According to DFT-PBEsol, Co4Pd (space group R-3m) has a lattice constant a of 2.539 Å, a unit cell dimension c of 30.69 Å, a mass density of 9.950 g/cm3, a mean distance to the closest neighbouring atom of 2.440 Å and a minimum interatomic distance of 2.415 Å.

According to GW (G0W0@PBEsol), the (010) facet of CdZnS₂ (space group Pmc2₁) (t_film = 6.9 Å) has a calculated band gap E_g of 3.6 eV.

At the DFT-PBEsol level, Ga_Al (next to 4 Al and 8 Pt) in Pt₄CuAl₃ (space group C2/m) (1 out of 12) shows a substitution energy E_sub of 0.9 eV.

According to DFT (r2SCAN), P_Se (site 2 of 2) in In₄S₃Se₃ (space group C2) (1 out of 9) has a substitution energy E_sub of 2.1 eV.

According to DFT-PBEsol, Ge_Ni (site 4 of 4) in MnFe₈Co₃Ni₄ (space group P4mm) (25% Ge-doped) (remark: doubtful) has a DOS within ~0.4 eV of E_F of 1.077 states/eV per atom, a degree of spin polarisation around E_F of -12.58 %, a net spin magnetic moment per cell of 21.53 Bohr magnetons and a largest local magnetic moment (spin contribution) of 2.629 Bohr magnetons.

According to DFT (r2SCAN), neutral Vac_Co in HfTiIr₂Co₂Zn₂ (space group P4̄m2) (32 atoms per supercell) has a mean radial displacement of the defect's first coordination shell (positive outward) of -0.014 Å and a largest host-atom relaxation distance of 0.079 Å.

At the WC level, the (112̄0) facet of Hf₂AsP (space group P6₃/mmc) (t_film = 9.2 Å) (remark: doubtful: it includes the strain energy of another functional's geometry) shows a γ_surf of 1.9 J m-2.

At the DD-RSH-CAM level, Ca₃MgMo₄O₁₆ (space group C2) shows a calculated band gap E_g of 5.3 eV.

According to rVV10, CaAu₇ (space group Fm3̄m) has a DOS within ~0.4 eV of E_F of 0.339 states/eV per atom.

According to DFT (r2SCAN), Sc₅Bi₃SbTe (space group Cm) has a mass density of 6.891 g/cm3, a mean distance to the closest neighbouring atom of 2.953 Å, a lattice constant a of 13.34 Å, a b of 5.966 Å, a unit cell dimension c of 9.430 Å and a ∠(a, c) of the conventional cell of 135.0 degrees.

According to rev-vdW-DF2, CoPd₂Se₄ (space group C2/m) (remark: doubtful: it includes the strain energy of another functional's geometry) has a formation energy from the elements of -0.3 eV per atom.

According to DFT-PBEsol, TaNb5Al7 (space group R3m) has an atomic volume of 16 Å3/atom.

According to hybrid DFT (HSE06), the (112̄0) facet of Ti₄SbN₂S (space group P6̄m2) (t_film = 6.4 Å) has a work function of 3.8 eV.

At the DFT-PBEsol level, the (100) facet of V₂GeO₆ (space group C2/m) (t_film = 13.8 Å) shows a work function of 5.8 eV.

At the HISS level, Li₄NpO₅ (space group I4/m) shows a calculated band gap E_g of 5.0 eV.

At the AM05 level, Cd₃Mg₃Se₅Te (space group Cm) shows a calculated band gap E_g of 1.3 eV.